Formula  Symmetry  System  Method  Remark  Highest power factor normalised by the relaxation time at 300 K [×10¹⁰ W/(m K² s)]  Highest power factor normalised by the relaxation time at 600 K [×10¹⁰ W/(m K² s)]  Highest power factor normalised by the relaxation time at 900 K [×10¹⁰ W/(m K² s)]
Na1 P2 S6 Sb1  #4  valence-band holes  r2SCAN+SOC  -  5.7  10  13
K4PbF6  R-3c  holes  HSE06+SOC  The holes are so heavy that they may hop rather than move in bands, which the calculation assumes  8.7  9.2  7.7